{"formula": "non-crystalline SiO2 with 4.1 surface OH groups per square nanometer", "case": "dimethylbis(methylcyclopentadienyl)hafnium adsorbed on a full inhibitor layer of (dimethylamino)trimethylsilane (bound by SiMe3(NMe2) + H* → SiC3H9* + C2H7N; 2.8 per nm²), less one molecule per cell,, 1.45 nm² periodic slab, gas held at 10 Pa", "xc": "transition-state theory on rev-vdW-DF2//r²SCAN+rVV10", "remark": "not checked against measurements; one patch of a glass that a learned potential made; the slab has a lower form; with estimated vibrations", "log10 θeq of the intact molecule at 250 °C, neglecting reactions": -7.7}
{"formula": "a-Si3N4 surface bearing 4.3 NH2 groups and 4.3 NH groups per nm²", "case": "WCl5 adsorbed on a full inhibitor layer of acetic acid (bound by AcOH + NH2* → C2H3O2* + NH3; 4.3 per nm²), less one molecule per cell,, 1.16 nm² periodic slab, gas held at 10 Pa", "xc": "transition-state theory on rev-vdW-DF2//r²SCAN+rVV10", "remark": "not checked against measurements; one patch of a glass that a learned potential made; the slab has a lower form; with estimated vibrations", "log10 θeq of the intact molecule at 400 °C, neglecting reactions": -5.8}
{"formula": "H-terminated Si(100)-(2×1), one H per surface dimer atom", "case": "dimethylbis(methylcyclopentadienyl)hafnium adsorbed, 1.18 nm² periodic slab, gas held at 10 Pa", "xc": "transition-state theory on HSE06-D3(BJ)//r²SCAN+rVV10", "remark": "not checked against measurements; crowded by its periodic images", "log10 θeq of the intact molecule at 250 °C, neglecting reactions": -7.1}
{"formula": "bare Mo(110) surface", "case": "bis(tert-butylimido)bis(dimethylamido)molybdenum adsorbed on a full inhibitor layer of ethanol (bound by EtOH → C2H5O* + ½ H2; 5.9 per nm²), 1.54 nm² periodic slab, gas held at 10 Pa", "xc": "transition-state theory on r²SCAN+rVV10", "remark": "not checked against measurements; with estimated vibrations", "log10 θeq of the intact molecule at 250 °C, neglecting reactions": -9.3}
{"formula": "chlorinated (-111) surface of monoclinic HfO2 with terminal and bridging Cl coverages of 2.3 and 6.9 nm⁻², respectively", "case": "MoCl5 adsorbed, 1.31 nm² periodic slab, gas held at 10 Pa", "xc": "transition-state theory on r²SCAN+rVV10", "remark": "not checked against measurements; includes the strain of a crowded layer", "log10 θeq of the intact molecule at 250 °C, neglecting reactions": -8.6}
{"formula": "bare Pt(111)", "case": "tetrakis(dimethylamido)hafnium adsorbed, 1.07 nm² cell, gas at 10 Pa", "xc": "transition-state theory on r²SCAN+rVV10", "remark": "its electronic state is in doubt", "log10 θeq of the intact molecule at 250 °C, neglecting reactions": 0.0}
{"formula": "bare Co(0001) surface", "case": "H2 adsorbed on a full inhibitor layer of bis(dimethylamino)dimethylsilane (bound by SiMe2(NMe2)2 → SiC6H17N2* + ½ H2; 0.7 per nm²), 1.47 nm² periodic slab, gas held at 10 Pa", "xc": "transition-state theory on optB88-vdW//r²SCAN+rVV10", "remark": "r2SCAN+rVV10 missed its lab check on layers' densities and losses; includes a rearrangement of the surface", "log10 θeq of the intact molecule at 250 °C, neglecting reactions": -9.7}
{"formula": "bare W(110) surface", "case": "bis(ethylbenzene)molybdenum adsorbed on a full inhibitor layer of acetic acid (bound by AcOH → C2H3O2* + ½ H2; 7.4 per nm²), 1.48 nm² periodic slab, gas held at 10 Pa", "xc": "transition-state theory on r²SCAN+rVV10", "remark": "not checked against measurements; with estimated vibrations", "log10 θeq of the intact molecule at 250 °C, neglecting reactions": -8.1}
{"formula": "bare Cu(111)", "case": "methoxo(methyl)bis(methylcyclopentadienyl)hafnium adsorbed on a full inhibitor layer of ethanol (bound by EtOH → C2H5O* + ½ H2; 4.7 per nm²), less one molecule per cell,, 1.48 nm² cell, gas at 10 Pa", "xc": "transition-state theory on optB88-vdW//r²SCAN+rVV10", "remark": "not checked against measurements; the inhibitors move aside, over an unknown barrier; with estimated vibrations", "log10 θeq of the intact molecule at 250 °C, neglecting reactions": -4.5}
{"formula": "bare Ru(0001) surface", "case": "(cyclopentadienyl)tris(dimethylamido)hafnium adsorbed on a full inhibitor layer of methanesulfonic acid (bound by MeSO3H → CH3SO3* + ½ H2; 5.7 per nm²), less one molecule per cell,, 1.57 nm² periodic slab, gas held at 10 Pa", "xc": "transition-state theory on r²SCAN+rVV10", "remark": "not checked against measurements; with estimated vibrations", "log10 θeq of the intact molecule at 250 °C, neglecting reactions": -9.2}
{"formula": "non-crystalline Al2O3 with 7.2 surface OH groups per square nanometer", "case": "bis(cyclopentadienyl)dihydridomolybdenum adsorbed, 1.11 nm² periodic slab, gas held at 10 Pa", "xc": "transition-state theory on HSE06-D3(BJ)//r²SCAN+rVV10", "remark": "not checked against measurements; one patch of a glass that a learned potential made; the slab has a lower form", "log10 θeq of the intact molecule at 250 °C, neglecting reactions": -2.5}
{"formula": "hydroxylated ZrO2(-111) in the monoclinic phase, with 4.5 bridging OH/nm²", "case": "tricarbonyl(trimethylenemethane)ruthenium adsorbed on a full inhibitor layer of butanethiol (bound by BuSH + OH* → C4H9S* + H2O; 3.0 per nm²), 1.33 nm² periodic slab, gas held at 10 Pa", "xc": "transition-state theory on HSE06-D3(BJ)//r²SCAN+rVV10", "remark": "not checked against measurements; with estimated vibrations", "log10 θeq of the intact molecule at 250 °C, neglecting reactions": -5.8}
{"formula": "non-crystalline Ta2O5 with 4.7 surface OH groups per square nanometer", "case": "H2 adsorbed on a full inhibitor layer of aniline (bound by aniline + OH* → C6H6N* + H2O; 3.9 per nm²), 1.27 nm² periodic slab, gas held at 10 Pa", "xc": "transition-state theory on rev-vdW-DF2//r²SCAN+rVV10", "remark": "r2SCAN+rVV10 missed its lab check on layers' densities and losses; one patch of a glass that a learned potential made; the slab has a lower form", "log10 θeq of the intact molecule at 250 °C, neglecting reactions": -9.3}
{"formula": "Cu2O(100) with 5.6 bridging OH per nm² (a model of copper's native oxide), carrying the product of O-H* + Ru(PhEt)(Et-chd) → O-Ru(PhEt)(Et-chd·H)*", "case": "H2 adsorbed, 1.43 nm² periodic slab, gas held at 10 Pa", "xc": "transition-state theory on r²SCAN+rVV10", "remark": "not checked against measurements", "log10 θeq of the intact molecule at 250 °C, neglecting reactions": -7.0}
{"formula": "clean (100) surface of TiN", "case": "bis(ethylcyclopentadienyl)ruthenium adsorbed on a full inhibitor layer of pyridine (bound by pyridine → C5H4N* + ½ H2; 4.5 per nm²), 1.78 nm² periodic slab, gas held at 10 Pa", "xc": "transition-state theory on rev-vdW-DF2//r²SCAN+rVV10", "remark": "not checked against measurements; with estimated vibrations", "log10 θeq of the intact molecule at 250 °C, neglecting reactions": -9.4}
{"formula": "model ruthenium native oxide, disordered RuO2 on Ru(0001), OH density 3.8 per nm²", "case": "MoCl5 adsorbed on a full inhibitor layer of bis(dimethylamino)dimethylsilane (bound by SiMe2(NMe2)2 + H* → SiC4H12N* + C2H7N; 1.9 per nm²), 1.57 nm² periodic slab, gas held at 10 Pa", "xc": "transition-state theory on rev-vdW-DF2//r²SCAN+rVV10", "remark": "not checked against measurements; its electronic state is in doubt; one patch of a glass that a learned potential made; the adsorbed precursor is ionized, so this holds only at about one per cell; with estimated vibrations", "log10 θeq of the intact molecule at 400 °C, neglecting reactions": -7.8}
{"formula": "amorphous TiO2 (4.1 OH per nm²) with Ru(tmm)(CO)3 chemisorbed as O-Ru(CO)3(tmm·H)* via H transfer from O-H* to the tmm ligand", "case": "H2 adsorbed, 1.46 nm² periodic slab, gas held at 10 Pa", "xc": "transition-state theory on HSE06-D3(BJ)//r²SCAN+rVV10", "remark": "not checked against measurements; one patch of a glass that a learned potential made", "log10 θeq of the intact molecule at 250 °C, neglecting reactions": -8.5}
{"formula": "AlN(0001) with a mixed 3:1 NH2:NH3 termination, one group on every top Al atom", "case": "MoOCl4 adsorbed, 1.00 nm² periodic slab, gas held at 10 Pa", "xc": "transition-state theory on HSE06-D3(BJ)//r²SCAN+rVV10", "remark": "not checked against measurements; an electron probably moves on adsorption; its electronic state is in doubt; the adsorbed molecule is an ion; the polar slab has an unscreened field", "log10 θeq of the intact molecule at 250 °C, neglecting reactions": -6.4}
{"formula": "hydroxylated h-La2O3(0001) with 10.0 OH nm⁻²", "case": "butanethiol adsorbed, 1.20 nm² periodic slab, gas held at 10 Pa", "xc": "transition-state theory on HSE06-D3(BJ)//r²SCAN+rVV10", "remark": "not checked against measurements; includes a rearrangement of the surface; the slab has a lower form; the surface has many forms, and lower ones may exist", "log10 θeq of the intact molecule at 250 °C, neglecting reactions": -4.5}